Simulation summary

Calculations on cubic ScRh2In (space group Fm-3m, cubic) with DFT-r2SCAN yield an indium 5p occupation number per atom of 2.2 and an indium 5p band centre (filled states only, Fermi level at zero) of -3.52 eV.
Calculations on cubic YMgAuGa (space group F-43m, cubic) with DFT-r2SCAN yield a bulk modulus K of 80 GPa.
Calculations on cubic Zr4Cu2C (space group Fd-3m, cubic) with DFT-r2SCAN yield a mean Bader basin volume V_Bader of Zr of 16.2 Å3, a mean Bader basin volume V_Bader of Cu of 19.9 Å3 and a mean Bader basin volume V_Bader of C of 14.4 Å3.
Calculations on Hf6ZrIn (space group Amm2) with DFT-r2SCAN yield an In NQCC (absolute value) of 42.0 MHz and a highest ν_NQR(In) of 6.88 MHz.
Calculations on tetragonal HfNb2Mn3 (space group P4/mmm, tetragonal) with DFT-r2SCAN yield a μ0M of 0.045 T and a DOS spin polarization at EF of -57 %.
With DFT-r2SCAN, we obtain for monoclinic SrPtSn2 (space group P21/m, monoclinic) an average interband contribution to Im(ε) in the 800–2500 nm range of 23.
Calculations on BaSr3Au (space group Pm-3m) with DFT-r2SCAN yield a real part ε1 of the complex permittivity for 633 nm light of -5.8 and a dielectric loss factor ε″ at 633 nm wavelength of 8.9.
Calculations on monoclinic KAgCl4 (space group C2/c, monoclinic) with r2SCAN+rVV10 yield an average volume per atom of 26.2 Å³/atom.
Calculations on orthorhombic VFe3Pt4 (space group Pmma, orthorhombic) with DFT-r2SCAN yield a vanadium 3d occupation number per atom of 3.8, a vanadium 3d band centre (filled states only, Fermi level at zero) of -2.19 eV, an iron 3d occupation number per atom of 6.5, an iron 3d band centre (filled states only, Fermi level at zero) of -3.34 eV, a platinum 5d occupation number per atom of 9.0 and a platinum 5d band centre (filled states only, Fermi level at zero) of -3.92 eV.
Calculations on monoclinic La2ScSb3 (space group C2/m, monoclinic) with r2SCAN+rVV10 yield a principal component of the electric field gradient at the scandium site of 0.16 ×10²¹ V/m², an asymmetry parameter η of the Sc EFG tensor of 0.42, a Sc NQCC (absolute value) of 0.859 MHz and a highest ν_NQR(Sc) of 0.181 MHz.
With DFT-r2SCAN, we obtain for PaIrAl (space group P-62m) an aluminum 3p occupation number per atom of 2.0 and an aluminum 3p band centre (filled states only, Fermi level at zero) of -3.15 eV.
Calculations on tetragonal Sr4GeP (space group P4/mmm, tetragonal) with DFT-r2SCAN yield a worst-axis ρ0λ of 49.0 ×10⁻¹⁶ Ω m² and a degree of transport spin polarisation of 81 %.